DFT results

Compound  Space group  System  Functional  Remark  Density of electronic states g(E) within roughly 0.2 eV on either side of the Fermi level [states/eV per atom]
AgAu3CuIn  P-6m2, hexagonal  under 2.5 GPa  vdW-DF  -  0.304
Ag2BKN2  I4/mmm, tetragonal  -  PBE+D3  doubtful  0.069